Calculated properties

Crystal	Space group	System	Functional	Result
Sc₅MgIn₃	P6₃/mcm	compare: elements	PBEsol	GGA-PBEsol bandgap Eg 0.00 eV
GdRuO₄	C2/c	-	r2SCAN	net magnetization 0.0 μ_B/atom
Ba2AgScO4	P4/mmm	-	HSE06	calculated band-gap energy 3.1 eV
TaMo₄	I4/mmm	-	r2SCAN	mean atomic volume 16 Å³ per atom